crystal	symmetry	case	functional	remark	²⁵Mg isotropic hyperfine coupling constant [MHz]	dipolar hyperfine constant b(²⁵Mg) with A∥ = a + 2b [MHz]
α-quartz silica	P3221	N–Mg complex (NO–MgSi), charge +1, spin 1, about C1 symmetry, nucleus: Mg with 4 O at 1.84 to 2.19 Å, part of the defect, 3.49 Å from the atom with the most spin	r²SCAN on HSE06 geometries	the isotropic part lacks core polarization	0.13	-0.10